| formula | symmetry | theory | remark | spin magnetic moment μS on the molybdenum atom [μB] |
|---|---|---|---|---|
| GaMo4S8 | F-43m | MS2 | - | 0.18 |
| red bronze KMo3O9 | - | GGA-PBE | - | 0.00 |
| δ3-molybdenum mononitride | - | BEEF-vdW | - | 0.00 |
| MoF5 | C2/m | rVV10 | - | 0.46 |
| molybdenum(II) iodide (MoI2) | #64 | BLYP | it relaxed far from the starting structure | 0.00 |